Computed values

CuAl2 (space group I4/mcm), free-standing 0.8 nm thick (100) film, 8 atomic layers, both faces Al-terminated and cut 1.09 Å above the next Al layer, with 3.5 H atoms/nm² adsorbed in an ordered layer on the top face by r²SCAN -> relaxed interlayer spacing (layers 1 and 2 from the top) 0.926 Å, relaxed interlayer spacing (layers 2 and 3 from the top) 0.888 Å, relaxed interlayer spacing (layers 3 and 4 from the top) 0.994 Å
PdSi (space group Pnma, #62), freestanding (001) thin film (t = 1.23 nm), slab of 16 atomic layers cleaved to leave Si 0.73 Å above the underlying Pd plane on each face by r²SCAN -> relaxed interlayer spacing (layers 1 and 2 from the top) 0.697 Å, relaxed interlayer spacing (layers 2 and 3 from the top) 0.639 Å, relaxed interlayer spacing (layers 3 and 4 from the top) 0.659 Å
TaC (space group Fm-3m, #225), freestanding (100) thin film (t = 0.45 nm), 2-layer slab by r²SCAN -> relaxed interlayer spacing (layers 1 and 2 from the top) 2.148 Å
Ta2N (space group P-3m1), free-standing 1.24 nm thick (10-10) film, 14 atomic layers, both faces Ta-terminated and cut 0.89 Å above the next Ta layer by r²SCAN (remark: magnetic here, unlike the bulk, perhaps spuriously) -> relaxed interlayer spacing (layers 1 and 2 from the top) 0.791 Å, relaxed interlayer spacing (layers 2 and 3 from the top) 0.852 Å, relaxed interlayer spacing (layers 3 and 4 from the top) 0.899 Å
MoP (space group P-6m2, #187), freestanding (11-20) thin film (t = 0.65 nm), slab of 4 atomic layers, ordered Cl adlayer (5.6 atoms/nm²) on the top surface by r²SCAN (remark: magnetic here, unlike the bulk, perhaps spuriously) -> relaxed interlayer spacing (layers 1 and 2 from the top) 1.622 Å, relaxed interlayer spacing (layers 2 and 3 from the top) 1.587 Å, relaxed interlayer spacing (layers 3 and 4 from the top) 1.564 Å